* Mg2RuPtIn2 [P42/nnm], (101) surface: r2SCAN surface energy 1.24 J/m²